Computed values

| formula | symmetry | system | method | remark | result |
|---|---|---|---|---|---|
| a shorted capacitor of polar (Pca21) Hf0.5Zr0.5O2 (001) between Ti-ended TiN(111) electrodes | - | 8 cation planes thick, ordered alloy, rock-salt TiN strained to fit the film, abrupt single-domain model, polarization counted from cubic fluorite, with Ta in place of the metal of the electrode's first plane at its top interface | PBEsol on r2SCAN+rVV10 geometries | not checked against measurements; such voltages were far off in lab checks, mostly with the wrong sign | built-in potential difference at zero D field (electron SBH, top minus bottom) 0.43 V |
| h-boron nitride | - | point defect V(B), at the measured lattice, charge 0, spin 1/2, about C2v symmetry, nucleus: B with 3 N at 1.44 to 1.45 Å, 3.72 Å from the atom with the most spin, mean of 2 alike | HSE06 | may be spin-contaminated; in a test radical the isotropic part was over 25% off the all-electron value | isotropic ¹¹B hyperfine coupling constant 8.67 MHz; dipolar hyperfine coupling T of ¹¹B (A∥ = a_iso + 2T) 1.38 MHz |
| elemental silicon (Si) | Fd-3m, No. 227 | Co interstitial at the (111) ISF, charge +1 | PBEsol on r2SCAN geometries | not checked against measurements; an electronic state is unsure | defect–fault interaction energy at the energetically preferred fault site, negative if attractive -0.424 eV; ΔE_seg at the r2SCAN-preferred site near the fault (not the lowest-energy site in the present method), negative if bound 0.004 eV |
| hydroxylated monoclinic HfO2 (001) with a bridging OH density of 7.6 nm⁻² | - | reaction O-H* + SiH(NMe2)3 → O-SiH(NMe2)2* + HNMe2 (first ligand exchange), 1.06 nm² cell | r2SCAN+rVV10 | charges from the smooth valence density | net Bader charge of the reacting H at the TS 0.65 e; net Bader charge of the reacting Si at the TS 3.00 e; net Bader charge of the reacting N at the TS -1.46 e |
| CH3OH on the (111) surface of iridium precovered with 2.9 CH2CHCH2 species per nm² | - | 1.03 nm² cell | optB88-vdW//rev-vdW-DF2 | the same calculation in rev-vdW-DF2 missed its lab check on clean surfaces; it binds differently on the clean surface | change in adsorption energy relative to the clean surface (positive = weaker binding) 0.16 eV |
| amorphous 3:2:1 indium-gallium-zinc oxide | - | O atom (bonded to 2 In and 2 Ga; to 1 In and 2 Ga without the defect; 3.25 Å from the defect) at an O vacancy with one H 6.8 Å away (charge +1; as H on metal; the missing O was bonded to 2 In, 1 Ga and 1 Zn; the metals nearest to the vacant site are Zn at 1.9 Å, In at 1.9 Å, Ga at 2.3 Å, In at 2.5 Å and In at 3.4 Å) | HSE06 on r2SCAN geometries | such values missed their lab check; a learned potential made the glass; includes a lasting rearrangement of the glass; the sign means little, as η is near 1 | C_Q(¹⁷O) -3.00 MHz |
| amorphous 3:1:1 indium-gallium-zinc oxide | - | O atom (bonded to 3 In and 1 Ga; 3.01 Å from the defect) at an O vacancy (charge +2; the missing O was bonded to 3 In and 1 Zn; nearest metals In at 2.2 Å, In at 2.4 Å, Zn at 2.7 Å, In at 2.7 Å and Zn at 2.9 Å) | r2SCAN | such values missed their lab check; a learned potential made the glass | C_Q(¹⁷O) 1.25 MHz; electric field gradient asymmetry parameter 0.51 |
| Ti(0001) with 3.4×10¹⁴ cm⁻² I adsorbed on the terrace | - | etch step *TiI2 + *I → TiI3(g) (the Ti is an adatom, and takes I from the terrace), 1.19 nm² cell | RPBE//r2SCAN+rVV10 | not checked against measurements; its electronic state is in doubt; r2SCAN+rVV10's magnetism here may be an artefact; the open-shell product is less sure | E_rxn to the isolated products 3.63 eV; energy cost of releasing the gaseous product from its lowest adsorbed form found 3.63 eV |
| reaction RhCl(CO)2* + H* → Rh(CO)2* + HCl* on Si-terminated MnP-type RhSi(011) (axes b < a < c) precovered with 12.6 H per nm² | - | 1.58 nm² cell | RPBE//rev-vdW-DF2 | - | ΔE_a,app (covered − clean), with gas-phase reference states 1.65 eV |
| clean (0001) surface of cobalt | - | gain peak (mostly the symmetric C-H stretch of CH3 bonded to C) in the infrared difference spectrum (after less before, reacting groups only, field normal to the surface, 20 cm-1 line width) of the step EtSH → SEt* + H* (EtSH dissociates at a bond to H), 0.8 nm² cell | r2SCAN+rVV10 | such values missed their lab check in r2SCAN+rVV10; the product may have lower forms | wave number (harmonic) 2999 cm^-1 |
| silicon (amorphous, hydrogenated, 10 at.% H, cell formula H12Si108) | - | reaction Si-Si + CH3OH → Si-OCH3 + H-Si of one molecule with one Si-Si bond, at one 2.45 Å bond picked for a low transition state, with the attacked Si bonded to 1 H and 3 Si, and the leaving Si to 4 Si at angles of 109°, 119° and 122° to the bond | transition-state theory on r2SCAN+rVV10 | not checked against measurements; a learned potential made the glass; some cells of the glass have a lower form; no tunnelling or back reaction | log10 per-bond rate (s⁻¹, equilibrated with 1 bar of gas, 400 °C) -0.8; log10 per-bond rate (s⁻¹, equilibrated with 1 bar of gas, 900 °C) 1.3 |
| a-Ru24Mo36N40 | - | melt-quenched | PBEsol | a learned potential made the glass | mass density (ρ_m) 8.84 g/cm3 |